| Formula | System | Method | Remark | Sliding energy relative to the AbbA BaC registry [meV per unit cell] |
|---|---|---|---|---|
| antiparallel bilayer of CdI2-type ZnBr2 on GaSe in AbbA CbA stacking | sites lettered from the bottom, anions in capitals, strained to a common lattice | HSE06-D3(BJ) on r²SCAN+rVV10 geometries | not checked against measurements; sensitive to the layer spacing, which this method didn't relax | -2.42 |